Calculations on gold-197 Mössbauer spectra of AuYTe2 in Ima2 with r²SCAN+rVV10 yield a nuclear quadrupole splitting of Au of 2.43 mm/s, a gold electric field gradient (Vzz) of 20.4 ×10²¹ V/m² and a (Vxx − Vyy)/Vzz at the Au site of 0.89.

Calculations on hole transport in NiWP2 in P6_3/mmc with HSE06 + spin-orbit coupling yield a Seebeck coefficient S at T = 900 K and doping concentration 1e+18 cm⁻³ of -8 μV K⁻¹, a Seebeck coefficient S at T = 900 K and doping concentration 1e+19 cm⁻³ of -8 μV K⁻¹, a Seebeck coefficient S at T = 900 K and doping concentration 1e+20 cm⁻³ of -7 μV K⁻¹ and a Seebeck coefficient S at T = 900 K and doping concentration 1e+21 cm⁻³ of -2 μV K⁻¹.